Calculated properties

Nb segregated at the Σ5 (310)[001] symmetric tilt grain boundary in bcc Mo, solute coverage of one atom per 0.78 nm² | PBEsol (remark: the same calculation in r2SCAN missed its lab check) | E_seg at the most favorable segregation site, relative to a substitutional site in bulk Mo (negative if bound) -0.08 eV